Calculated properties

Q: What does PBE0 give for LaAsI6 (space group R3)?
A: The computed band gap is 3.93 eV.

Task: estimate the AM05 result for a neutral Al vacancy (site 3 of 4) in InAl4Sb5 (space group P1) (30-atom cell) (remark: doubtful).
Answer: net spin moment of the cell 0.911 μB

Task: estimate the r²SCAN result for AlNiZr (space group P$\bar{6}$2m).
Answer: density of states within about 0.2 eV of the Fermi level 0.470 states/eV per atom

Task: estimate the r²SCAN result for a slab cut parallel to the (010) plane of FeSb$_2$ (approximately 13 Å thick) (remark: doubtful).
Answer: density of states within about 0.2 eV of the Fermi level 0.312 states/eV per atom